Computed values

TaMo2Se3S3 [Cm, #8] | vdW-DF2 (remark: doubtful: it includes the strain energy of another functional's geometry) | ΔE_mix vs. Cm TaMo2Se6 and Cm TaMo2S6: 0.252 meV/atom